We ran hybrid DFT (HSE06) on CoCl₃ [C2/m, #12] and found that its calculated band-gap energy is 2.92 eV. When NbCo₂Ag [Fm3̄m, #225] is calculated with DFT (r2SCAN), the reflectance (589 nm) is 56.12 %, the index of refraction at 589 nm is 3.599 and the index of refraction at 193 nm is 1.044. When H₄MnO₂Cl₂ [C2/m, #12] (+3% uniaxial strain along [001], other dimensions held) is calculated with hybrid DFT (HSE06) (remark: not the ground state), the max. atomic spin moment ms is 4.599 μ_B. We ran hybrid DFT (HSE06) on CoNiPd2 [P-6m2] and found that its volume is 14.0 Å^3/atom.